When monoclinic Ti3AlO8 (P2/m, #10) is calculated with r2SCAN+U, the mean atomic volume is 10.2 Å³/atom.
We ran r2SCAN on tetragonal Nb3Ti2S2 (I4/mmm, #139) and found that its mean atomic volume is 17.2 Å³/atom.